* wurtzite AlN alloyed with Gd at 16.7% of the cation sites, (0001) film with ε_xx = ε_yy = +2% in the film plane, one Al40Gd8N48 SQS supercell, all dipoles reversed together via the layered hexagonal structure: LDA (remark: the same calculation in r2SCAN+rVV10 missed its lab check; real films switch at far lower fields) intrinsic coercive field for forward switching, from the steepest slope of the energy path 25.1 MV/cm, backward intrinsic coercive field (maximum-slope estimate from the switching path) 24.7 MV/cm
* wurtzite AlN with Ca on 8.33% of the cation sites and Si on 8.33% of the cation sites, (0001) film at +1% biaxial strain, one quasi-random Al40Ca4Si4N48 cell, uniform polarization reversal through the layered hexagonal structure: LDA (remark: the same calculation in r2SCAN+rVV10 missed its lab check; real films switch at far lower fields) intrinsic coercive field for forward switching, from the steepest slope of the energy path 34.1 MV/cm, backward intrinsic coercive field (maximum-slope estimate from the switching path) 34.4 MV/cm
* w-AlN with 18.8% Si and 6.25% compensating vacancies on the cation sublattice, stress-free, single Al36Si9N48 special quasirandom structure, collective polarization reversal through the hexagonal-BN-like intermediate: LDA (remark: the same calculation in r2SCAN+rVV10 missed its lab check; real films switch at far lower fields) intrinsic coercive field for forward switching, from the steepest slope of the energy path 26.7 MV/cm, backward intrinsic coercive field (maximum-slope estimate from the switching path) 27.2 MV/cm
* wurtzite Al0.67Sc0.33N alloyed with La at 16.7% of the cation sites, (0001) film with ε_xx = ε_yy = -3% in the film plane, one Al24Sc16La8N48 SQS supercell, all dipoles reversed together via the layered hexagonal structure: r2SCAN+rVV10 (remark: this method missed its lab check; real films switch at far lower fields) intrinsic coercive field for forward switching, from the steepest slope of the energy path 40.8 MV/cm, backward intrinsic coercive field (maximum-slope estimate from the switching path) 37.9 MV/cm
* Pca2₁ ZrO2 with In on 12.5% and Nb on 12.5% of the cation sites, stress-free, one SQS (Zr24In4Nb4O64), homogeneous switching, polar layers become spacers and spacers become polar: r2SCAN+rVV10 (remark: this method missed its lab check; real films switch at far lower fields) intrinsic coercive field for forward switching, from the steepest slope of the energy path 8.3 MV/cm, backward intrinsic coercive field (maximum-slope estimate from the switching path) 8.7 MV/cm
* Mg/Si co-substituted wurtzite GaN with cation-site fractions of 4.17% Mg and 4.17% Si, stress-free, single Ga44Mg2Si2N48 special quasirandom structure, collective polarization reversal through the hexagonal-BN-like intermediate: LDA (remark: the same calculation in r2SCAN+rVV10 missed its lab check; real films switch at far lower fields) intrinsic coercive field for forward switching, from the steepest slope of the energy path 42.3 MV/cm, backward intrinsic coercive field (maximum-slope estimate from the switching path) 42.7 MV/cm
* Pca2₁ ZrO2 with In on 12.5% and Ta on 12.5% of the cation sites, stress-free, one SQS (Zr24In4Ta4O64), homogeneous switching, polar layers become spacers and spacers become polar: PBEsol (remark: the same calculation in r2SCAN+rVV10 missed its lab check; another path to the same state is lower; real films switch at far lower fields) intrinsic coercive field for forward switching, from the steepest slope of the energy path 10.6 MV/cm, backward intrinsic coercive field (maximum-slope estimate from the switching path) 10.6 MV/cm
* Hf0.5Zr0.5O2:Sc (Pca2₁, 6.25% cation-site substitution, 1.56% of O sites vacant for charge balance), (001) epitaxial film, biaxial strain of -1%, alloy modelled by one Hf15Zr15Sc2O63 SQS, spatially uniform switching where the spacer layers turn polar and the polar layers turn into spacers: r2SCAN (remark: the same calculation in r2SCAN+rVV10 missed its lab check; real films switch at far lower fields) intrinsic coercive field for forward switching, from the steepest slope of the energy path 11.8 MV/cm, backward intrinsic coercive field (maximum-slope estimate from the switching path) 11.1 MV/cm
* polar orthorhombic (Pca21) HfO2 with Y on 3.12% of the cation sites and Ta on 3.12% of the cation sites, stress-free, one quasi-random Hf30YTaO64 cell, uniform polarization reversal with oxygen crossing the cation planes, through Pbcm: LDA (remark: the same calculation in r2SCAN+rVV10 missed its lab check; real films switch at far lower fields) intrinsic coercive field for forward switching, from the steepest slope of the energy path 20.0 MV/cm, backward intrinsic coercive field (maximum-slope estimate from the switching path) 21.1 MV/cm
* Hf0.5Zr0.5O2:Yb (Pca2₁, 6.25% cation-site substitution, 1.56% of O sites vacant for charge balance), stress-free, one SQS (Hf15Zr15Yb2O63), homogeneous switching, polar layers become spacers and spacers become polar: r2SCAN+rVV10 (remark: this method missed its lab check; real films switch at far lower fields) intrinsic coercive field for forward switching, from the steepest slope of the energy path 10.3 MV/cm, backward intrinsic coercive field (maximum-slope estimate from the switching path) 9.9 MV/cm
* polar orthorhombic (Pca2_1) ZrO2, Y on 6.25% of cation sites, Ce on 3.12% of cation sites, compensating O vacancies on 1.56% of O sites, fully relaxed, one Zr29Y2CeO63 SQS, uniform switching through the tetragonal P4_2/nmc structure: r2SCAN+rVV10 (remark: this method missed its lab check; real films switch at far lower fields) intrinsic coercive field for forward switching, from the steepest slope of the energy path 7.3 MV/cm, backward intrinsic coercive field (maximum-slope estimate from the switching path) 5.0 MV/cm
* wurtzite GaN alloyed with Gd at 41.7% of the cation sites, stress-free, single Ga28Gd20N48 special quasirandom structure, collective polarization reversal through the hexagonal-BN-like intermediate: r2SCAN+rVV10 (remark: this method missed its lab check; real films switch at far lower fields) intrinsic coercive field for forward switching, from the steepest slope of the energy path 28.5 MV/cm, backward intrinsic coercive field (maximum-slope estimate from the switching path) 27.5 MV/cm
* polar orthorhombic (Pca21) Hf0.5Zr0.5O2 with Ti on 18.8% of the cation sites, stress-free, one quasi-random Hf13Zr13Ti6O64 cell, uniform polarization reversal with oxygen crossing the cation planes, through Pbcm: LDA (remark: the same calculation in r2SCAN+rVV10 missed its lab check; real films switch at far lower fields) intrinsic coercive field for forward switching, from the steepest slope of the energy path 13.7 MV/cm, backward intrinsic coercive field (maximum-slope estimate from the switching path) 13.7 MV/cm
* wurtzite AlN alloyed with Lu at 25% of the cation sites, stress-free, single Al36Lu12N48 special quasirandom structure, collective polarization reversal through the hexagonal-BN-like intermediate: LDA (remark: the same calculation in r2SCAN+rVV10 missed its lab check; real films switch at far lower fields) intrinsic coercive field for forward switching, from the steepest slope of the energy path 19.5 MV/cm, backward intrinsic coercive field (maximum-slope estimate from the switching path) 18.2 MV/cm
* HfO2:Mg (Pca2₁, 3.12% cation-site substitution, 1.56% of O sites vacant for charge balance), (111) film, 0% biaxial strain, Hf31MgO63 SQS cell, homogeneous polarization switching via the tetragonal phase: LDA (remark: the same calculation in r2SCAN+rVV10 missed its lab check; the tetragonal structure is distorted; real films switch at far lower fields) intrinsic coercive field for forward switching, from the steepest slope of the energy path 16.4 MV/cm, backward intrinsic coercive field (maximum-slope estimate from the switching path) 15.1 MV/cm
* Ti-doped polar orthorhombic ZrO2 (Pca2₁) with Ti on 6.25% of cation sites, (111) epitaxial film, biaxial strain of +2%, alloy modelled by one Zr30Ti2O64 SQS, spatially uniform switching where the spacer layers turn polar and the polar layers turn into spacers: r2SCAN+rVV10 (remark: this method missed its lab check; real films switch at far lower fields) intrinsic coercive field for forward switching, from the steepest slope of the energy path 7.1 MV/cm, backward intrinsic coercive field (maximum-slope estimate from the switching path) 6.7 MV/cm
* polar orthorhombic (Pca21) Hf0.5Zr0.5O2 with uncompensated vacancies on 1.56% of the O sites, stress-free, one quasi-random Hf16Zr16O63 cell, uniform polarization reversal with oxygen crossing the cation planes, through Pbcm: r2SCAN (remark: the same calculation in r2SCAN+rVV10 missed its lab check; real films switch at far lower fields) intrinsic coercive field for forward switching, from the steepest slope of the energy path 15.8 MV/cm, backward intrinsic coercive field (maximum-slope estimate from the switching path) 15.9 MV/cm
* wurtzite AlN alloyed with Sc at 33.3% of the cation sites, (0001) film with ε_xx = ε_yy = +1% in the film plane, one Al32Sc16N48 SQS supercell, all dipoles reversed together via the layered hexagonal structure: r2SCAN+rVV10 (remark: this method missed its lab check; real films switch at far lower fields) intrinsic coercive field for forward switching, from the steepest slope of the energy path 18.1 MV/cm, backward intrinsic coercive field (maximum-slope estimate from the switching path) 18.0 MV/cm
* HfO2:Ce in the polar orthorhombic phase at 6.25% cation substitution, the dopants filling adjacent (010) cation planes in turn, polar–spacer layer exchange pathway, uniform ferroelectric switching in a Hf30Ce2O64 supercell at zero stress: PBEsol (remark: the same calculation in r2SCAN+rVV10 missed its lab check; another path to the same state is lower; real films switch at far lower fields) intrinsic coercive field for forward switching, from the steepest slope of the energy path 16.4 MV/cm, backward intrinsic coercive field (maximum-slope estimate from the switching path) 16.4 MV/cm
* Pca2₁ ZrO2 with Lu on 3.12% and Nb on 3.12% of the cation sites, cell relaxed to zero stress, single Zr30LuNbO64 SQS, all units switched together through Pbcm, oxygen penetrating the cation planes: r2SCAN+rVV10 (remark: this method missed its lab check; real films switch at far lower fields) intrinsic coercive field for forward switching, from the steepest slope of the energy path 13.8 MV/cm, backward intrinsic coercive field (maximum-slope estimate from the switching path) 13.9 MV/cm
* Ca/Ta co-substituted wurtzite AlN with cation-site fractions of 16.7% Ca and 8.33% Ta, stress-free, single Al36Ca8Ta4N48 special quasirandom structure, collective polarization reversal through the hexagonal-BN-like intermediate: r2SCAN (remark: the same calculation in r2SCAN+rVV10 missed its lab check; real films switch at far lower fields) intrinsic coercive field for forward switching, from the steepest slope of the energy path 27.0 MV/cm, backward intrinsic coercive field (maximum-slope estimate from the switching path) 24.7 MV/cm
* polar orthorhombic (Pca21) Hf0.5Zr0.5O2 with Al on 3.12% of the cation sites, Y on 3.12% of the cation sites and compensating vacancies on 1.56% of the O sites, stress-free, one quasi-random Hf15Zr15AlYO63 cell, uniform polarization reversal through the tetragonal structure: r2SCAN (remark: the same calculation in r2SCAN+rVV10 missed its lab check; real films switch at far lower fields) intrinsic coercive field for forward switching, from the steepest slope of the energy path 9.4 MV/cm, backward intrinsic coercive field (maximum-slope estimate from the switching path) 8.0 MV/cm
* ZrO2:Sr (Pca2₁, 3.12% cation-site substitution, 1.56% of O sites vacant for charge balance), uniform cation-plane-crossing switching path through Pbcm (oxygen crosses), (111) film, ε_biax = 0%, one quasirandom Zr31SrO63 cell: PBEsol (remark: the same calculation in r2SCAN+rVV10 missed its lab check; real films switch at far lower fields) intrinsic coercive field for forward switching, from the steepest slope of the energy path 16.3 MV/cm, backward intrinsic coercive field (maximum-slope estimate from the switching path) 15.0 MV/cm
* Pca2₁ Hf0.5Zr0.5O2 with 12.5% Nb on cation sites and 6.25% N on anion sites, cell relaxed to zero stress, single Hf14Zr14Nb4O60N4 SQS, all units switched together through Pbcm, oxygen penetrating the cation planes: r2SCAN+rVV10 (remark: this method missed its lab check; real films switch at far lower fields) intrinsic coercive field for forward switching, from the steepest slope of the energy path 14.6 MV/cm, backward intrinsic coercive field (maximum-slope estimate from the switching path) 14.5 MV/cm